DFT results

harmonic transition-state theory on r2SCAN+rVV10//rev-vdW-DF2 predicts that the reaction NH3* → NH2* + H* on Rh(111) precovered with 1.9 (Cp) per nm² (1.57 nm² cell) (remark: the same calculation in rev-vdW-DF2 missed its lab check on clean surfaces' barriers; the slab's lower magnetic state isn't used) has a log10 of the rate constant of the forward reaction in s⁻¹ at 200 °C of 1.2, a log10 of the rate constant of the forward reaction in s⁻¹ at 300 °C of 3.2, a log10 of the rate constant of the forward reaction in s⁻¹ at 400 °C of 4.7, a common logarithm of the rate constant of the back reaction in s⁻¹ per site, at 300 °C and unit coverages of 2.9 and a common logarithm of the reaction probability per surface collision from the gas phase at 300 °C, layer blocking not included of -4.1.
harmonic transition-state theory on rev-vdW-DF2 gives SiBrCl2* → SiCl2* + Br* on the Si/Ti-terminated C54-TiSi2(131) surface (lattice parameters a < b < c) (remark: this method missed its lab check on barriers) a log10 of the rate constant of the forward reaction in s⁻¹ at 200 °C of 12.4, a log10 of the rate constant of the forward reaction in s⁻¹ at 300 °C of 12.4, a log10 of the rate constant of the forward reaction in s⁻¹ at 400 °C of 12.5 and a common logarithm of the rate constant of the back reaction in s⁻¹ per site, at 300 °C and unit coverages of 2.9.